Task: estimate the r2SCAN+rVV10, an upper bound result for Ag2CdO(CO3) in Pmn21.
Answer: depth of the polar well 3.9 meV per atom and barrier to reversing the polarisation 3.9 meV per atom

Q: What does r²SCAN give for LiTiNS in P4/nmm (no spin)?
A: The volume is 15.8 Å³ per atom.